Zr₆PdSe₂ (space group P-62m) | PET-MAD-S 1.6 (machine-learned potential) | cell volume per atom: 20.1 Å³ per atom
La₂AgAl₇ (space group P-4m2) | sX-LDA | mean density of states in a window of roughly ±0.4 eV centred on E_F: 0.324 states/eV per atom
PbO₂ (plumbic oxide), slab cut parallel to the (010) plane, ca. 15 Å thick | DFT (PBEsol) | EA: 7.15 eV
Al6P2As3Sb (space group Pmm2), neutral Al vacancy (site 6 of 6), 24-atom cell, from the pure elements | DFT (r2SCAN) | defect formation energy: 3.25 eV
perovskite zinc metagermanate (space group Pnma), B on the Ge site, x_B = 12.5% | vdW-DF-cx | total spin moment m_s of the cell: 0.998 μB | largest local spin magnetic moment μ_spin: 0.422 μB
D022 vanadium trialuminide, W on the Al site (site 2 of 2), x_W = 16.7% | rMS-RPBEl | mean density of states in a window of roughly ±0.4 eV centred on E_F: 0.613 states/eV per atom
Al2SiO5 (space group Pnnm), H substituting for O (site 4 of 4), 1 in 20 | DFT (r2SCAN) | total spin moment m_s of the cell: 1 μB | largest local spin magnetic moment μ_spin: 0.158 μB
chalcopyrite silver indium disulfide (space group I-42d), Hg on the In site, 1 of 10 replaced | SCAN+rVV10 (remark: doubtful: it includes the strain energy of another functional's geometry) | substitutional energy: 2.18 eV
Sc2MoGa5 (space group I4mm) | PET-OMAD-S (machine-learned potential) | cell volume per atom: 16.2 Å³ per atom
Hf2C (space group R-3m), (10-11) surface, 11.1 Å film | DFT-LDA | mean density of states in a window of roughly ±0.2 eV centred on E_F: 0.637 states/eV per atom
Fe₂ZnAl (100) surface (space group I-4m2), slab thickness = 7.2 Å | hybrid DFT (HSE06) (remark: doubtful: it includes the strain energy of another functional's geometry) | surface energy: 1.64 J/m^2
YMn₄Al₈ (space group I4/mmm), neutral Mn vacancy, supercell of 26 atoms | r2SCAN+rVV10 | mean density of states in a window of roughly ±0.4 eV centred on E_F: 0.635 states/eV per atom
ordered InP₀.₅As₀.₅ (space group Pca2₁) | TASK | calculated energy separation between the highest filled and lowest empty states: 0.172 eV
PbCdSn₂Se₂S₂ (space group C2/m) | MS-PBEl | ΔH_f: -0.37 eV atom⁻¹
CaRuFeSi2 (space group I-4m2), Cu substituting for Fe, 1 in 5 | DFT (r2SCAN) | substitutional energy: -0.73 eV
Zr₄RuRh (101) surface (space group P4/mmm), slab thickness = 9.4 Å | DFT (r2SCAN) | work function φ: 2.99 eV
Ti₆Mo₃WRh₂ (space group I4mm) | DFT (PBEsol) | mean density of states in a window of roughly ±0.4 eV centred on E_F: 0.977 states/eV per atom | excess enthalpy over a mechanical mixture of P4/mmm Ti₃Mo₂Rh and P4/mmm Ti₃W₂Rh: 1.062 meV/atom
In3Se2S (space group C2/m), Si substituting for In (site 3 of 3), 1 in 18 | HSE06+D3(BJ) | calculated widest DOS gap near the Fermi level E_F: 1.046 eV | calculated energy separation between the highest filled and lowest empty states: 0.000 eV
WV₃SeTe₇ (space group Cm) | r2SCAN+rVV10 | lattice parameter a: 6.174 Å | b-axis length: 3.564 Å | c-axis lattice parameter: 27.60 Å
Ti₄AuZn (space group P4/mmm), Zr on the Ti site (next to 8 Ti and 4 Zn), 1 of 16 replaced | WC | mean density of states in a window of roughly ±0.4 eV centred on E_F: 0.789 states/eV per atom
InAl₃As₂Sb₂ (space group Cm) | PET-OMat-S (machine-learned potential) | ΔH_f: -0.23 eV atom⁻¹
NiTeBr (space group P-1) | r2SCAN+D3(BJ) (remark: doubtful: a missing or small moment may come from starting with too little spin, or none) | mean density of states in a window of roughly ±0.4 eV centred on E_F: 0.795 states/eV per atom
In₇As₃Sb₄ (space group R3m) | r2SCAN+rVV10 | calculated energy separation between the highest filled and lowest empty states: 0.000 eV
Na₃GaI₄ (100) surface (space group I4/mmm), slab thickness = 16.0 Å | hybrid DFT (HSE06) | mean NN distance: 3.196 Å | extent of the slab's atomic coordinates along the surface normal: 13.30 Å | closest atom–atom distance: 3.151 Å